formula  space group  case  functional  remark  result
MgFeClBr3  -  nanosheet  DFT-HSE06  doubtful  calculated bandgap 3.22 eV
NiCuAl  I4mm  (110) surface, 10.3 Å film  DFT-PBEsol  -  WF 4.88 eV